Simulation summary

WMoAl2 in P4mm, neutral W vacancy, 32-atom cell, from the pure elements
functional: PET-OMat-S (machine-learned potential)
defect formation enthalpy ΔHf: 2.7 eV

tetragonal MoPd2 in I4/mmm, No. 139, neutral V_Pd center, Pd-rich limit, 27-atom supercell
functional: HSE06 hybrid DFT
remark: doubtful: it includes the strain energy of another functional's geometry
defect formation enthalpy ΔHf: 2.3 eV